Simulation summary

| Compound | System | Theory | Remark | Energy of the solute at its most stable segregation site minus that at an interstitial site in bulk RhAl [eV] |
|---|---|---|---|---|
| interstitial N at the Σ5 (310)[001] symmetric tilt grain boundary in CsCl-type RhAl | one solute atom per 0.84 nm² | r2SCAN | not checked against measurements | -2.75 |